Simulation summary

Task: estimate the r2SCAN+rVV10 result for polar orthorhombic (Pca21) HfO2 with Si on 6.25% of the cation sites ((111) film at 0% biaxial strain, one quasi-random Hf30Si2O64 cell, uniform polarization reversal with the polar and spacer layers swapping roles).
Answer: mean travel of the anions relative to the cations 0.442 Å and effective charge of an anion over its travel -1.90 e

Task: estimate the r2SCAN+rVV10 result for Ga,Nb-codoped polar orthorhombic HfO2 (Pca2₁) with 12.5% Ga and 12.5% Nb on the cation sites (stress-free cell, one SQS of composition Hf24Ga4Nb4O64, uniform +P to -P reversal, polar ↔ spacer layers).
Answer: mean travel of the anions relative to the cations 0.460 Å and effective charge of an anion over its travel -1.94 e

Q: What does r2SCAN+rVV10 give for polar orthorhombic (Pca21) ZrO2 with Ti on 6.25% of the cation sites ((001) film at -3% biaxial strain, one quasi-random Zr30Ti2O64 cell, uniform polarization reversal with the polar and spacer layers swapping roles)?
A: The mean travel of the anions relative to the cations is 0.633 Å and the effective charge of an anion over its travel is -2.08 e.

Task: estimate the r2SCAN+rVV10 result for Pca2₁ Hf0.5Zr0.5O2 with 6.25% Si on the cation sites ((001) film with εxx = εyy = -3% in the film plane, one Hf15Zr15Si2O64 SQS supercell, homogeneous reversal, former spacer layers carrying the polarization afterwards and former polar layers acting as spacers).
Answer: mean travel of the anions relative to the cations 0.560 Å and effective charge of an anion over its travel -2.02 e

Task: estimate the r2SCAN+rVV10 result for polar orthorhombic (Pca21) Hf0.5Zr0.5O2 with Al on 6.25% of the cation sites and compensating vacancies on 1.56% of the O sites ((111) film at -1% biaxial strain, one quasi-random Hf15Zr15Al2O63 cell, uniform polarization reversal with the polar and spacer layers swapping roles).
Answer: mean travel of the anions relative to the cations 0.447 Å and effective charge of an anion over its travel -1.96 e

Q: What does r2SCAN+rVV10 give for wz-GaN:Mg,Ta with 25% Mg and 12.5% Ta as percentages of all cation sites (stress-free, one Ga30Mg12Ta6N48 SQS, homogeneous ferroelectric reversal along the path through the layered-hexagonal nonpolar reference)?
A: The mean travel of the anions relative to the cations is 1.245 Å and the effective charge of an anion over its travel is -3.02 e.

Task: estimate the r2SCAN+rVV10 result for Pca2₁ HfO2 with 6.25% Ce on the cation sites ((111) film, +3% biaxial strain, Hf30Ce2O64 SQS cell, homogeneous polarization switching via Pbcm with O crossing the cation planes).
Answer: mean travel of the anions relative to the cations 0.807 Å and effective charge of an anion over its travel -2.05 e

Q: What does r2SCAN+rVV10 give for the polar Pca2₁ phase of HfO2 with 6.25 cat.% Sr and compensating vacancies on 3.12% of O sites, the Sr filling adjacent cation planes perpendicular to b in turn (zero stress, Hf30Sr2O62 supercell, homogeneous switching via Pbcm with O atoms crossing the cation planes)?
A: The mean travel of the anions relative to the cations is 0.687 Å and the effective charge of an anion over its travel is -2.05 e.

Task: estimate the r2SCAN+rVV10 result for wurtzite GaN with Zn on 33.3% of the cation sites and Ta on 16.7% of the cation sites (stress-free, one quasi-random Ga24Zn16Ta8N48 cell, uniform polarization reversal through the layered hexagonal structure).
Answer: mean travel of the anions relative to the cations 1.216 Å and effective charge of an anion over its travel -3.01 e

Task: estimate the r2SCAN+rVV10 result for polar Pca2₁ Hf0.5Zr0.5O2 containing Ba on 6.25% of cation sites together with compensating O-site vacancies on 3.12% of O sites (stress-free, single Hf15Zr15Ba2O62 special quasirandom structure, collective polarization reversal through the Pbcm intermediate with oxygen crossing the cation planes).
Answer: mean travel of the anions relative to the cations 0.646 Å and effective charge of an anion over its travel -2.04 e

Task: estimate the r2SCAN+rVV10 result for wurtzite GaN with Zn on 4.17% of the cation sites and Si on 4.17% of the cation sites (stress-free, one quasi-random Ga44Zn2Si2N48 cell, uniform polarization reversal through the layered hexagonal structure).
Answer: mean travel of the anions relative to the cations 1.275 Å and effective charge of an anion over its travel -2.97 e

Task: estimate the r2SCAN+rVV10 result for In,Ta-codoped polar orthorhombic Hf0.5Zr0.5O2 (Pca2₁) with 12.5% In and 12.5% Ta on the cation sites (zero stress, single Hf12Zr12In4Ta4O64 SQS, homogeneous polarization switching via the tetragonal phase).
Answer: mean travel of the anions relative to the cations 0.564 Å and effective charge of an anion over its travel -1.96 e

Task: estimate the r2SCAN+rVV10 result for Al,Y-codoped polar orthorhombic (Pca2_1) ZrO2 with Al on 3.12% and Y on 3.12% of the cation sites and compensating vacancies on 1.56% of the O sites (stress-free, single Zr30AlYO63 special quasirandom structure, collective polarization reversal through the Pbcm intermediate with oxygen crossing the cation planes).
Answer: mean travel of the anions relative to the cations 0.755 Å and effective charge of an anion over its travel -2.01 e

Q: What does r2SCAN+rVV10 give for polar Pca2₁ HfO2 containing Ba on 3.12% of cation sites together with compensating O-site vacancies on 1.56% of O sites ((111) film with εxx = εyy = 0% in the film plane, one Hf31BaO63 SQS supercell, all polar units switched together via the tetragonal phase) (remark: the tetragonal structure is distorted)?
A: The mean travel of the anions relative to the cations is 0.533 Å and the effective charge of an anion over its travel is -1.95 e.

Task: estimate the r2SCAN+rVV10 result for wurtzite AlN with Mg on 25% of the cation sites and Hf on 25% of the cation sites (stress-free, one quasi-random Al24Mg12Hf12N48 cell, uniform polarization reversal through the layered hexagonal structure).
Answer: mean travel of the anions relative to the cations 0.999 Å and effective charge of an anion over its travel -3.01 e

Q: What does r2SCAN+rVV10 give for polar Pca2₁ ZrO2 containing Sr on 3.12% of cation sites together with compensating O-site vacancies on 1.56% of O sites ((111) film, -3% biaxial strain, Zr31SrO63 SQS cell, homogeneous polarization switching via Pbcm with O crossing the cation planes)?
A: The mean travel of the anions relative to the cations is 0.636 Å and the effective charge of an anion over its travel is -2.01 e.

Task: estimate the r2SCAN+rVV10 result for Gd,Ta-codoped polar orthorhombic ZrO2 (Pca2₁) with 12.5% Gd and 12.5% Ta on the cation sites (stress-free, single Zr24Gd4Ta4O64 special quasirandom structure, collective polarization reversal through the Pbcm intermediate with oxygen crossing the cation planes).
Answer: mean travel of the anions relative to the cations 0.710 Å and effective charge of an anion over its travel -2.02 e

Q: What does r2SCAN+rVV10 give for polar Pca2₁ HfO2 containing Sr on 3.12% of cation sites together with compensating O-site vacancies on 1.56% of O sites ((001) film, +1% biaxial strain, Hf31SrO63 SQS cell, homogeneous polarization switching via Pbcm with O crossing the cation planes)?
A: The mean travel of the anions relative to the cations is 0.696 Å and the effective charge of an anion over its travel is -2.06 e.

Task: estimate the r2SCAN+rVV10 result for polar Pca2₁ Hf0.5Zr0.5O2 containing Ga on 6.25% of cation sites together with compensating O-site vacancies on 1.56% of O sites ((111) film, +1% biaxial strain, Hf15Zr15Ga2O63 SQS cell, homogeneous polarization switching via Pbcm with O crossing the cation planes).
Answer: mean travel of the anions relative to the cations 0.767 Å and effective charge of an anion over its travel -2.02 e

Task: estimate the r2SCAN+rVV10 result for wurtzite Al0.67Sc0.33N with Be on 4.17% of the cation sites and O on 4.17% of the anion sites (stress-free, one Al30Sc16Be2N46O2 SQS, homogeneous ferroelectric reversal along the path through the layered-hexagonal nonpolar reference).
Answer: mean travel of the anions relative to the cations 1.052 Å and effective charge of an anion over its travel -2.95 e

Q: What does r2SCAN+rVV10 give for wurtzite GaN with La on 16.7% of the cation sites ((0001) film at -1% biaxial strain, one quasi-random Ga40La8N48 cell, uniform polarization reversal through the layered hexagonal structure)?
A: The mean travel of the anions relative to the cations is 1.323 Å and the effective charge of an anion over its travel is -2.94 e.

Q: What does r2SCAN+rVV10 give for polar orthorhombic (Pca21) ZrO2 with Mg on 3.12% of the cation sites and compensating vacancies on 1.56% of the O sites ((111) film at +1% biaxial strain, one quasi-random Zr31MgO63 cell, uniform polarization reversal with oxygen crossing the cation planes, through Pbcm)?
A: The mean travel of the anions relative to the cations is 0.732 Å and the effective charge of an anion over its travel is -2.00 e.

Q: What does r2SCAN+rVV10 give for polar orthorhombic (Pca21) ZrO2 with Al on 6.25% of the cation sites and F on 3.12% of the anion sites (zero stress, single Zr30Al2O62F2 SQS, homogeneous polarization switching via the tetragonal phase)?
A: The mean travel of the anions relative to the cations is 0.493 Å and the effective charge of an anion over its travel is -1.89 e.

Task: estimate the r2SCAN+rVV10 result for Gd,Ti-codoped polar orthorhombic (Pca2_1) Hf0.5Zr0.5O2 with Gd on 12.5% and Ti on 6.25% of the cation sites and compensating vacancies on 3.12% of the O sites (stress-free, single Hf13Zr13Gd4Ti2O62 special quasirandom structure, collective polarization reversal through the Pbcm intermediate with oxygen crossing the cation planes) (remark: the polar phase is strongly distorted).
Answer: mean travel of the anions relative to the cations 0.764 Å and effective charge of an anion over its travel -2.00 e